HSE06 on r2SCAN geometries run on amorphous GaZnO_x (Ga/Zn = 1/5), Zn atom (bonded to 4 O at 2.00 to 2.18 Å), defect-free, melt-quenched sample 7 (remark: such values missed their lab check; a learned potential made the glass) finished: quadrupole coupling C_Q of ⁶⁷Zn = 27.6 MHz
r²SCAN run on amorphous GaZnO_x (Ga/Zn = 1/2), Zn atom (bonded to 4 O at 1.94 to 2.05 Å), defect-free, melt-quenched sample 6 (remark: such values missed their lab check; a learned potential made the glass) finished: quadrupole coupling C_Q of ⁶⁷Zn = 20.0 MHz, field-gradient asymmetry η = 0.50